## CuGeAs2 (space group I-42d)
HSE06 results
remark: without LO-TO splitting
highest Γ-point phonon frequency: 262 cm^-1

## ordered GeS0.25Se0.25Te0.5 (space group R-3m, rhombohedral)
LDA results
lowest optical phonon frequency at Γ (imaginary shown as negative): -110.1 cm^-1

## antifluorite Mg$_2$Si, shear strain of +4.5% between the [001] and [110] directions
PBEsol results
strain energy per atom: 6.013 meV/atom
τ$_{shear}$: 2.010 GPa

## Sn2Mn2S3Te (space group Pm)
HSE06 results
V/N: 27.3 Å³/atom

## In2Al3GaAs4Sb2 (space group Cm)
PBE0+SOC results
theoretical bandgap energy: 0.99 eV

## KMgAs (space group P4/nmm)
evGW0@PBEsol results
theoretical bandgap energy: 2.16 eV

## ZnCd$_4$S$_2$Se$_3$ (space group R3m), biaxial ε$_∥$ = -1%, (0001) plane
r2SCAN results
V/N: 25.9 Å³/atom

## ScSi (space group Pnma)
r²SCAN-L results
V/N: 17.9 Å³/atom

## Rb$_2$TeO$_3$ (space group P321), biaxially strained by +1.5% in the (0001) plane, cell otherwise fixed
r2SCAN results
strain energy per atom: 2.004 meV/atom
half-trace of the in-plane stress tensor (compression negative): 0.907 GPa

## In$_7$P$_2$As$_4$Sb (space group R3m)
PET-OMAD-S (machine-learned potential) results
V/N: 28.2 Å³/atom

## Cs$_3$RbTe$_2$ (space group P-4m2)
r2SCAN results
V/N: 58.2 Å³/atom

## WCo$_2$ (space group Immm)
PBEsol results
electronic density of states near the Fermi level (within about 0.2 eV): 1.287 states/eV per atom
avg. Fermi velocity v$_F$: 2.548 10⁵ m/s
degree of spin polarisation around E$_F$: -28.58 %
maximum site-projected spin moment: 0.458 Bohr magnetons

## Ga3Al2N4P (space group R3m), +1% biaxial strain in the (10-10) plane, other dimensions held
optB88-vdW results
electronic density of states near the Fermi level (within about 0.2 eV): 0.064 states/eV per atom

## RuIr$_2$Ag (space group P3m1)
PBEsol results
bulk modulus: 269 GPa

## SrAg2S2 (space group I41/amd)
LDA results
theoretical bandgap energy: 2.00 eV

## CdHg$_2$ZnTe$_4$ (space group P-4m2), biaxial ε$_∥$ = +1%, (110) plane
GAM results
V/N: 37.5 Å³/atom

## zinc-blende CdSe, biaxial ε$_∥$ = -1.5%, (111) plane
SevenNet-0 (machine-learned potential) results
strain energy per atom: 3.007 meV/atom
half-trace of the in-plane stress tensor (compression negative): -1.086 GPa

## C (space group Fd-3m), +2.25% shear strain between [001] and [110]
evGW0@r²SCAN results
theoretical E$_g$^dir: 7.261 eV
expt.: unstrained C (diamond, Fd-3m): smallest direct gap = 7.4 eV (298 K)

## HfSn$_2$S$_4$Se$_2$ (space group P-3m1)
BEEF-vdW results
remark: without LO-TO splitting
highest Γ-point phonon frequency: 320 cm^-1

## Ca4Pt2FeNiN2 (space group I4/mmm), -1.6% biaxial strain in the (001) plane
r²SCAN+rVV10 results
electronic density of states near the Fermi level (within about 0.2 eV): 0.355 states/eV per atom
degree of spin polarisation around E$_F$: 34.18 %
maximum site-projected spin moment: 2.478 Bohr magnetons

## CrCuTe$_4$ (space group P2/m), at the lattice parameters of CrAuTe$_4$
r2SCAN results
net spin moment: 0.50 μ_B/atom

## W$_2$MoB$_2$ (space group P4/mbm)
r2SCAN results
a: 6.017 Å
lattice parameter c: 3.153 Å
theoretical density: 14.12 g/cm^3
mean nearest-neighbor separation: 2.208 Å

## TaVGe (space group I4/mmm)
PBEsol results
lowest optical phonon frequency at Γ (imaginary shown as negative): 85.90 cm^-1

## Ca2P2O7 (space group C2/m)
BEEF-vdW results
electron effective mass: 0.53 m_e